First-principles data

- hexagonal MoP (molybdenum phosphide) (space group P6_3/mmc): GGA-PBEsol density of states N(E) averaged over approximately EF ± 0.4 eV 0.425 states/eV per atom, GH 154.4 GPa, Hill Young's modulus EH 380.7 GPa, VRH Poisson's ratio 0.233, polycrystalline P-wave velocity 7.708 km s⁻¹, polycrystalline transverse sound velocity 4.551 km s⁻¹
- BaCaZn2Sn2 (space group Imm2): optPBE-vdW density of states N(E) averaged over approximately EF ± 0.4 eV 0.318 states/eV per atom
- trigonal W2VS4Se2 (space group P3m1), spin polarisation off: rev-vdW-DF2 density of states N(E) averaged over approximately EF ± 0.4 eV 0.283 states/eV per atom, energy difference E − EFM (reference initialized as FM) 29.75 meV per V atom
- rhombohedral Ta8Co3NiAl12 (space group R-3m), at a pressure of 7.5 GPa: TASK density of states N(E) averaged over approximately EF ± 0.4 eV 0.643 states/eV per atom